{"compound": "BiNi2In2Sb", "space_group": "P-4m2", "method": "SOGGA", "density of states within about 0.4 eV of the Fermi level [states/eV per atom]": 0.431, "energy of mixing from InNiSb and InNiBi in the F-43m structure [meV/atom]": 1.276}
{"compound": "In2ZnZr", "space_group": "P4/mmm", "method": "HSE06", "density of states within about 0.4 eV of the Fermi level [states/eV per atom]": 0.227, "highest zone-centre vibration of the computed cell [cm⁻¹]": 230.0}
{"compound": "CaCu2In", "space_group": "Pmma", "method": "PBEsol", "density of states within about 0.4 eV of the Fermi level [states/eV per atom]": 0.425, "shear modulus (Hill average) [GPa]": 32.23, "Young's modulus (Hill average) [GPa]": 83.41, "Poisson's ratio (Hill average)": 0.294, "longitudinal speed of sound in a polycrystal [km/s]": 4.190, "transverse speed of sound in a polycrystal [km/s]": 2.263}
{"compound": "Zn2CuPd3", "space_group": "P4/mmm", "method": "HSE06", "density of states within about 0.4 eV of the Fermi level [states/eV per atom]": 0.218}
{"compound": "InCrHf2", "space_group": "Cmmm", "method": "MS0", "density of states within about 0.4 eV of the Fermi level [states/eV per atom]": 0.615}
{"compound": "W5Ta", "space_group": "P-1", "method": "r2SCAN", "density of states within about 0.4 eV of the Fermi level [states/eV per atom]": 0.351}
{"compound": "ZnLiCu2La4Si4", "space_group": "Imm2", "method": "HSE06", "density of states within about 0.4 eV of the Fermi level [states/eV per atom]": 0.416}
{"compound": "SbN2S2", "space_group": "C2/m", "method": "rVV10", "density of states within about 0.4 eV of the Fermi level [states/eV per atom]": 0.381}
{"compound": "Ni5Si", "space_group": "C2/m", "method": "PBEsol", "density of states within about 0.4 eV of the Fermi level [states/eV per atom]": 1.285, "spin polarisation near the Fermi level [%]": -6.94, "largest spin moment on one atom [μB]": 0.102}
{"compound": "SnAlV2Ta2", "space_group": "C2/m", "method": "PBEsol", "density of states within about 0.4 eV of the Fermi level [states/eV per atom]": 0.828, "highest zone-centre vibration of the computed cell [cm⁻¹]": 480.7, "energy of mixing from TaVSn and TaVAl in the Imma structure [meV/atom]": -16.24}
{"compound": "Ba3Mg4O7", "space_group": "Immm", "method": "PBEsol", "density of states within about 0.4 eV of the Fermi level [states/eV per atom]": 0.088}
{"compound": "Ir3Ru", "space_group": "Fmmm", "method": "AM05", "density of states within about 0.4 eV of the Fermi level [states/eV per atom]": 0.929}